First-principles data

1. amorphous InGaZnO4 of low density (5.53 g/cm³), In atom (bonded to 5 O; 3.38 Å from the defect) at an O vacancy holding two H (charge 0; as two H on metals; the missing O was bonded to 1 In and 2 Ga; nearest metals Ga at 1.6 Å, In at 2.2 Å, Ga at 2.5 Å, Zn at 2.9 Å and Ga at 3.6 Å): LAK on r2SCAN geometries (remark: such values missed their lab check, which had only other elements; a learned potential made the glass) quadrupole coupling C_Q of ¹¹⁵In 157 MHz